Simulation summary

Calculations on OsGaIn (I4mm) with GGA-PBEsol yield a minimum optical phonon frequency ω_min at the Γ point (imaginary modes negative) of 122.2 cm⁻¹.

Calculations on tetragonal Fr2RbH3 (I4/mmm) with SG4 yield a minimum optical phonon frequency ω_min at the Γ point (imaginary modes negative) of 24.90 cm⁻¹.

With r²SCAN, we obtain for LiSr2AgO4 (P4/mmm) (+3% uniaxial strain along [001]) a minimum optical phonon frequency ω_min at the Γ point (imaginary modes negative) of 89.22 cm⁻¹.

With r²SCAN, we obtain for rhombohedral Ba2AuO2F (R-3m) a minimum optical phonon frequency ω_min at the Γ point (imaginary modes negative) of 50.87 cm⁻¹.

With MACE-MPA-0 (machine-learned potential), we obtain for Ti2MoNbRu4 (P4/mmm) a minimum optical phonon frequency ω_min at the Γ point (imaginary modes negative) of 71.82 cm⁻¹.

Calculations on InBrI2 (Cm) with rVV10 yield a minimum optical phonon frequency ω_min at the Γ point (imaginary modes negative) of 29.67 cm⁻¹.

With SevenNet-l3i5 (machine-learned potential), we obtain for tetragonal Y3Co2Ga (P4/mmm) (-1.5% biaxial strain in the (001) plane) a minimum optical phonon frequency ω_min at the Γ point (imaginary modes negative) of 22.96 cm⁻¹.

With vdW-DF2, we obtain for tetragonal BaCu2As2 (P4/mmm) a minimum optical phonon frequency ω_min at the Γ point (imaginary modes negative) of 59.23 cm⁻¹.

Calculations on rhombohedral Ga5P2AsSb2 (R3m) with GGA-PBEsol yield a minimum optical phonon frequency ω_min at the Γ point (imaginary modes negative) of 36.24 cm⁻¹.

With GGA-PBEsol, we obtain for AgSnSb (F-43m) (+2.25% uniaxial strain along [001], other dimensions held) a minimum optical phonon frequency ω_min at the Γ point (imaginary modes negative) of 56.53 cm⁻¹.

Calculations on tetragonal InSc2Hf (P4/mmm) with PET-MAD-S 1.6 (machine-learned potential) (remark: doubtful: it relaxed to a cell whose proportions differ from the given one's by over 8%) yield a minimum optical phonon frequency ω_min at the Γ point (imaginary modes negative) of 80.76 cm⁻¹.

With HSE, we obtain for tetragonal Ta2VPt (P4/mmm) a minimum optical phonon frequency ω_min at the Γ point (imaginary modes negative) of 88.62 cm⁻¹.